Calculated properties

Within PET-OMat-S (machine-learned potential), Cs2Cu2ZrTe4 in C222 (-2.25% biaxial strain in the (001) plane, other dimensions held) is found to have a strain energy Es of 5.686 meV/atom and a half-trace of the in-plane stress tensor (compression negative) of -1.249 GPa.
Ag8Cu in C2/m was studied in r²SCAN, where its minimum first-shell distance around Cu equals 2.708 Å and its maximum first-shell bond length around copper equals 3.056 Å.
Within CHGNet 0.3.0 (machine-learned potential), UOsGa5 in P4/mmm (+1% biaxial strain in the (100) plane) is found to have a volume of 18.4 Å³ per atom.
Within EAM (force field), W2Co3Ni3 in R32 (+0.75% biaxial strain in the (0001) plane) is found to have a volume of 12.7 Å³ per atom.
Cr7Ge in Pm-3 (+1% biaxial strain in the (111) plane) was studied in HISS, where its volume equals 11.3 Å³ per atom.
Within r²SCAN, Mg3GeO in Pm-3m is found to have a volume of 14.8 Å³ per atom.
Within r²SCAN, Hf2Ru3N5 in I4/mmm (on the lattice of Hf2Ti3N5) is found to have an average distance from each atom to its closest neighbor of 2.134 Å and an average Ru-site bond length (6 nearest neighbors) of 2.180 Å.
Within HISS, C4H6 in C2/m (-2.25% biaxial strain in the (001) plane, other dimensions held) (remark: doubtful) is found to have a hole effective mass mh* harmonically averaged over directions of 1.146 m_0.
Within M06-2X, HfSn3S7Se in R3m is found to have a computed minimum direct energy gap of 4.079 eV.
Within r²SCAN, V3GaC2 in P63/mmc is found to have a lattice constant a of 2.919 Å, a cell parameter along the c axis of 17.62 Å, a ρ_calc of 6.295 g/cm^3 and an average distance from each atom to its closest neighbor of 2.128 Å.
Within HSE06, W2MnTe4Se2 in P3m1 (remark: not the ground state) is found to have a computed electronic band gap of 0.00 eV.
SrOsF6 in R-3m was studied in PBEsol, where its volume equals 13.3 Å³ per atom.
Cu2ZnSiSSe3 in P1 was studied in r²SCAN, where its formation energy from the elements equals -0.54 eV per atom.
MnFe6Ge in P-6m2 (+3.6% uniaxial strain along [11-20]) was studied in r²SCAN, where its magnetic moment per atom equals 2.36 μ_B/atom.
Within r²SCAN, Ba2UCuO6 in Fm-3m is found to have an electronic DOS in a window of about ±0.2 eV centered on the Fermi energy of 0.771 states/eV per atom.
Hf3Rh in Pm-3n was studied in r²SCAN (remark: without LO-TO splitting), where its ω_max(Γ) equals 207 1/cm.
La2PdCuSb2O2 in P-4m2 was studied in BLYP, where its electronic DOS in a window of about ±0.2 eV centered on the Fermi energy equals 0.465 states/eV per atom.
Y3SiN in Cmcm (+1% biaxial strain in the (001) plane, other dimensions held) was studied in r²SCAN, where its computed electronic band gap equals 0.00 eV.
AuPbBi in P3m1 (+2% biaxial strain in the (0001) plane, other dimensions held) was studied in PBEsol, where its electronic DOS in a window of about ±0.2 eV centered on the Fermi energy equals 0.439 states/eV per atom, its mean carrier speed at the Fermi energy equals 8.754 10⁵ m/s and its half-trace of the in-plane stress tensor (compression negative) equals 1.412 GPa.
Within HSE06, Hf3IrPdIn3 in P-6 (remark: doubtful: it includes the strain energy of another functional's geometry) is found to have a formation energy from the elements of -0.67 eV per atom.
monoclinic AgCNS (-1.5% uniaxial strain along [100]) was studied in evGW0@r²SCAN, where its computed minimum direct energy gap equals 4.226 eV.
Al4N2AsSb in P-4m2 was studied in r²SCAN, where its volume equals 16.5 Å³ per atom.
In4GaN4As in I-4m2 was studied in PBEsol, where its elastic-constant Debye temperature TD equals 284.4 K.
In5GaN3As3 in Cm was studied in MACE-MPA-0 (machine-learned potential), where its min. optical phonon freq. at Γ (imag. as negative) equals 35.82 1/cm.